First-principles data

Formula & Case & Functional & Remark & E$_{c}$ − ε(-2/0) [eV] \\
\hline
interstitial oxygen in low-density amorphous InGaZnO$_{4}$ (5.24 g/cm³) & at a site where it rests at charge 0 as a peroxide ion, with O bonded to Ga at 1.93 Å, In at 2.14 Å, and O bonded to In at 2.24 Å, Zn at 2.31 Å, In at 2.31 Å & DFT (r2SCAN) & a learned potential made the glass; not checked against measurements, and a related check on crystals missed; the RPA puts such levels lower in energy; one site in one model & 0.63 \\